Computed values

layered hexagonal (held flat) AlN with Zn on 4.17% of the cation sites and Ta on 2.08% of the cation sites, stress-free, one quasi-random Al45Zn2TaN48 cell; LDA (remark: not checked against measurements); a 3.286 Å; lattice constant c 4.141 Å
a-Si₃N₄ with an areal density of 4.3 per nm² for NH₂ and 4.3 per nm² for NH, 3-hexyne adsorbed, 1.16 nm² of surface per supercell; rev-vdW-DF2//r²SCAN+rVV10 (remark: not checked against measurements; one patch of a glass that a learned potential made; the slab has a lower form); molecular adsorption energy (negative if bound) -0.69 eV
clean ruthenium (0001) versus OH-terminated amorphous SiO₂ (4.1 OH/nm²), initial uptake of RuO4 after the inhibitor acetylacetone (enol) (100 Pa; a full layer wherever it stays), gas-phase precursor at a pressure of 10 Pa; transition-state theory on rev-vdW-DF2//r²SCAN+rVV10 (no better than guessing on published processes) (remark: this method missed its lab check on sticking probabilities; first steps on ideal surfaces, not a film's selectivity; one patch of a glass that a learned potential made; the limits are for a further step that takes 1 s or no time; the slab has a lower form; this approach missed its lab check on selectivity; uptake on Ru(0001) may be too high); lower estimate of log10 of the relative uptake rate, Ru(0001) vs. SiO₂, at T = 150 °C 12.2; lower estimate of log10 of the relative uptake rate, Ru(0001) vs. SiO₂, at T = 250 °C 10.7; lower estimate of log10 of the relative uptake rate, Ru(0001) vs. SiO₂, at T = 350 °C 9.6; upper bound on log10 of the uptake-rate ratio, Ru(0001) to SiO₂, at 150 °C 24.7; upper bound on log10 of the uptake-rate ratio, Ru(0001) to SiO₂, at 250 °C 23.1; upper bound on log10 of the uptake-rate ratio, Ru(0001) to SiO₂, at 350 °C 21.9
In₄AsP₃ (P4̄3m), Al at an interstitial site (Alᵢ), chemically ordered alloy, growth conditions giving the lowest formation energy, Δμ(Al) = -0.76 eV with respect to elemental Al; r²SCAN+rVV10 with HSE06 band edges (remark: a lower state may be missing; not checked against measurements); ΔE_f(q = +2) with the Fermi energy at the VBM 1.30 eV; ΔE_f(q = +1) with the Fermi energy at the VBM 2.33 eV
wurtzite ZnO (P63mc), Mn on Zn's site, net spin 3 μB at charge +2 and 4 μB at charge +1; r2SCAN (remark: one charge would lose its carrier to a band; this method missed its lab check); (+/2+) CTL above the VBM -0.16 eV; (+/2+) CTL below the CBM 1.42 eV
hydrogen-passivated silicon (001) 2×1 surface having SB steps with rebonded edge atoms, reaction Si2H6(g) + H* → SiH3* + SiH4(g) (exchange with a surface group; the molecule's Si atom gives one of its own H atoms to the leaving group, and takes the surface's) at a surface Si atom that is rebonded to a step, slab model with a 4.73 nm² lateral cell; RPBE//r²SCAN+rVV10 (remark: not checked against measurements); precursor-state adsorption energy before reaction (negative = bound) 0.35 eV; E_rxn (separated products vs. separated reactants) -0.11 eV; reaction energy ΔE, separated reactants → adsorbed products (before desorption) 0.02 eV; ΔE_des of the gaseous product -0.13 eV
non-crystalline Ga-Zn oxide of metal composition Ga:Zn = 1:1, Ga atom (neighbours O at 1.80, 1.84, 1.84 and 1.85 Å; nearest metal Zn at 2.79 Å; 3.42 Å from the defect) at an O vacancy holding one H (charge 0; as H on metal; the missing O was bonded to 1 Ga and 3 Zn; nearest metals Zn at 1.7 Å, Zn at 2.0 Å, Ga at 2.2 Å, Zn at 2.7 Å and Ga at 3.3 Å); r2SCAN (remark: not checked against measurements; a learned potential made the glass; this method's Ga and In couplings were 30 to 70% too small in two measured radicals; the isotropic part lacks core polarization; this form is never the stable one in HSE06); Fermi contact term of the ⁶⁹Ga nucleus -32.6 MHz; smallest-magnitude principal value of the ⁶⁹Ga hyperfine tensor -31.8 MHz; principal ⁶⁹Ga hyperfine coupling constant of intermediate magnitude -32.4 MHz; principal value of A(⁶⁹Ga) with the largest magnitude -33.6 MHz
buckled-dimer Si₀.₅Ge₀.₅(100)p(2×2) surface without adsorbates, O atom (bonded to C, and to Si of the surface) of intact adsorbed acetic acid, θ = 0.82 nm⁻²; PBEsol ΔSCF on r²SCAN+rVV10 geometries (remark: one random arrangement of the alloy; less sure, as electrons probably drifted into a level that the hole pulls down); O 1s BE (vs. E_vac of the adsorbate-free surface, one-point calibration to experiment) 538.63 eV
amorphous SiO2 with 4.1 OH per nm², gain peak (mostly the O-H stretch of hydrogen-bonded OH bonded to Si; the lower in wavenumber of 2 such) in the infrared difference spectrum (after less before, reacting groups only, field normal to the surface, 20 cm-1 line width) of the step O-H* + Hf(NEtMe)4 → O-Hf(NEtMe)3* + HNEtMe, 1.5 nm² cell; r²SCAN+rVV10 (remark: such values missed their lab check in r2SCAN+rVV10; one small patch, and a learned potential made the glass; the product may have lower forms); harmonic wavenumber 2432 cm⁻¹
HfSi(201) slab (Pnma), outer planes as cut: HfSi/Hf/Hf/HfSi at depths of 0.0/0.6/0.7/1.3 Å, axes: 6.9 × 3.8 × 5.2 Å; RPBE//rev-vdW-DF2 (remark: not checked against measurements); vacuum work function 3.89 eV
a free-standing (010) film of 5 cation layers cut from antipolar orthorhombic (Pbca) Hf0.5Zr0.5O2, indexed on a 10.0 × 5.2 × 5.1 Å cell, Hf and Zr in alternate planes, bare; r²SCAN+rVV10 (remark: not checked against measurements); mean cation–O bond length for 2-coordinate O on the higher-vacuum-level side 1.96 Å; mean net atomic charge from Bader analysis for oxygen bonded to 2 cations at the surface with the higher vacuum energy level -1.21 e; mean cation–O bond length for 3-coordinate O on the higher-vacuum-level side 2.09 Å; mean net atomic charge from Bader analysis for oxygen bonded to 3 cations at the surface with the higher vacuum energy level -1.33 e; mean cation–O bond length for 4-coordinate O on the higher-vacuum-level side 2.26 Å; mean net atomic charge from Bader analysis for oxygen bonded to 4 cations at the surface with the higher vacuum energy level -1.38 e
surface reaction CH₃C_ads → CH₃_ads + C_ads over Ir(211); harmonic transition-state theory on r²SCAN+rVV10//rev-vdW-DF2 (remark: the same calculation in rev-vdW-DF2 missed its lab check on barriers); base-10 logarithm of the forward reaction rate constant in s⁻¹ at 200 °C -2.0; base-10 logarithm of the forward reaction rate constant in s⁻¹ at 300 °C 0.7; base-10 logarithm of the forward reaction rate constant in s⁻¹ at 400 °C 2.6; log10 k_b (s⁻¹ per site, unit coverages) at 300 °C 0.9